{"formula": "cubic Si5C3", "sg": "P-43m", "case": "neutral Si on the C site, supercell size: 32 atoms, chemical potential limit: Si-rich", "xc": "DFT (PBE)", "remark": "doubtful: it includes the strain energy of another functional's geometry", "formation enthalpy [eV]": 1.57}
{"formula": "pyrochlore Y2Ge2O7", "case": "Ga at the Ge position, substitution level 1/8", "xc": "DFT (PBE)", "substitution energy [eV]": 1.61}
{"formula": "tetragonal WTa4C5", "sg": "I4/m", "xc": "PET-OMAD-S (machine-learned potential)", "volume [A^3/atom]": 10.8}
{"formula": "HfSn3Te4S4", "case": "sheet", "xc": "r2SCAN meta-GGA", "electronic DOS in a window of about ±0.4 eV centered on the Fermi energy [states/eV per atom]": 0.174}
{"formula": "β-Co", "case": "(111) face, 16.0 Å thick layer", "experimental value": "Co (Fm-3m): mean surface energy 1.95 J/m² (solid at melting point)", "xc": "DFT (PBE)", "remark": "doubtful: it includes the strain energy of another functional's geometry", "specific surface energy [J m⁻²]": 2.08}
{"formula": "tetragonal HfSrO3", "sg": "I4/mcm", "case": "(100) face, 8.6 Å thick layer", "xc": "DFT (PBEsol)", "mean NN distance [Å]": 2.102, "vertical distance between the film's topmost and bottommost nuclei [Å]": 7.625, "min. internuclear distance [Å]": 1.922}
{"formula": "β-quartz GeO2", "sg": "P6222", "experimental value": "GeO2 (amorphous): optical gap 5.6 eV (absorption edge, fused glass)", "xc": "HSE06@PBE", "theoretical band gap [eV]": 5.19}
{"formula": "CaZn3O4", "sg": "Amm2", "case": "N substituting for O (next to 2 Ca and 2 Zn), 6.25% N", "xc": "r2SCAN meta-GGA", "net magnetic moment of the simulation cell (spin only) [Bohr magnetons]": 1}
{"formula": "trigonal Zn3Hg3TeS2Se3", "sg": "P31m", "xc": "PET-OMAD-S+D3(BJ) (machine-learned potential)", "bulk modulus K [GPa]": 61}
{"formula": "triclinic PdPtSe2S2", "sg": "P-1", "case": "neutral S on the Se site (next to 2 Pd and 1 Se), 24-atom supercell, referenced to the pure elements", "xc": "MACE-MPA-0 (machine-learned potential)", "remark": "doubtful: it includes the strain energy of another functional's geometry", "formation enthalpy [eV]": 0.02}
{"formula": "monoclinic ordered Hf0.5Ti0.5O2", "sg": "P21/m", "xc": "PET-MAD-S 1.6 (machine-learned potential)", "volume [A^3/atom]": 18.0}
{"formula": "FeNiB2", "sg": "Amm2", "case": "(010) surface, 8.7 Å film", "xc": "WC", "theoretical band gap [eV]": 0.00}
{"formula": "triclinic ordered AlP0.5As0.5", "sg": "P1", "xc": "DFT (PBE)", "remark": "doubtful", "m_e* [m_e]": 0.32}
{"formula": "Au", "sg": "Fm-3m", "case": "(001) surface, 8.3 Å film", "xc": "DFT (PBE)", "electronic DOS in a window of about ±0.2 eV centered on the Fermi energy [states/eV per atom]": 0.286}
{"formula": "rock salt ScC", "sg": "Fm-3m", "xc": "r2SCAN meta-GGA", "electronic DOS in a window of about ±0.4 eV centered on the Fermi energy [states/eV per atom]": 0.671}
{"formula": "orthorhombic CrNa2O4", "sg": "Cmcm", "case": "neutral Li at an interstitial site, 28-site supercell", "xc": "DFT (PBE)", "net magnetic moment of the simulation cell (spin only) [Bohr magnetons]": 1, "maximum local spin moment [Bohr magnetons]": 0.366}